a-InGaZnO₄ (low density, 5.53 g/cc), O vacancy holding one H (charge 0; as H on metal; the missing O was bonded to 1 In and 2 Zn; nearest metals Zn at 1.5 Å, Zn at 2.2 Å, In at 2.3 Å, Ga at 3.0 Å and Zn at 3.4 Å)
functional: HSE06 on r2SCAN geometries
remark: not checked against measurements; a learned potential made the glass; it may ionize in a larger cell; this form is never the stable one in HSE06
In, Ga and H hyperfine-induced ESR width (SD of the full spectrum about its centre): 64.0 mT
standard deviation of the complete electron paramagnetic resonance line shape from hyperfine coupling to all indium, gallium and hydrogen nuclei but the single largest contributor: 5.0 mT
spin PR (fraction of the ~170-atom supercell): 0.043

amorphous In-Ga-Zn oxide (In:Ga:Zn = 1:1:2), O vacancy (charge +1)
functional: DFT (r2SCAN)
remark: not checked against measurements; a learned potential made the glass; such forms are almost never the stable ones; some sites may ionize in a larger cell; some sites aren't minima in HSE06
rms width of the whole ESR spectrum from In, Ga and H hyperfine splittings (mean of 37 sites): 167.1 mT
square root of the second central moment of the full In, Ga and H EPR hyperfine pattern, minimum over 37 sites: 17.0 mT
largest overall EPR linewidth (standard deviation) from In, Ga and H hyperfine interactions across 37 sites: 521.9 mT
site-to-site variability (1σ) of the overall EPR envelope width, taken as a standard deviation, from In, Ga and H hyperfine structure (37 sites): 148.5 mT

amorphous InZnO_x (In/Zn = 5/1), O vacancy with one H 2.3 Å away (charge 0; as H on metal; the missing O was bonded to 3 In; the metals nearest to the vacant site are In at 1.9 Å, In at 2.1 Å, In at 2.2 Å, In at 2.9 Å and In at 3.3 Å)
functional: LAK on r2SCAN geometries
remark: not checked against measurements; a learned potential made the glass; it may ionize in a larger cell; this form is never the stable one in HSE06
In, Ga and H hyperfine-induced ESR width (SD of the full spectrum about its centre): 165.3 mT
standard deviation of the complete electron paramagnetic resonance line shape from hyperfine coupling to all indium, gallium and hydrogen nuclei but the single largest contributor: 111.8 mT
spin PR (fraction of the ~170-atom supercell): 0.070

amorphous InZnO_x (In/Zn = 1/2), O vacancy with one H 2.0 Å away (charge 0; as H on metal; the missing O was bonded to 2 In and 2 Zn; the metals nearest to the vacant site are Zn at 1.9 Å, In at 2.0 Å, In at 2.2 Å, Zn at 3.0 Å and Zn at 3.3 Å)
functional: HSE06 on r2SCAN geometries
remark: not checked against measurements; a learned potential made the glass; it may ionize in a larger cell; this form is never the stable one in HSE06
In, Ga and H hyperfine-induced ESR width (SD of the full spectrum about its centre): 177.3 mT
standard deviation of the complete electron paramagnetic resonance line shape from hyperfine coupling to all indium, gallium and hydrogen nuclei but the single largest contributor: 69.0 mT
spin PR (fraction of the ~160-atom supercell): 0.078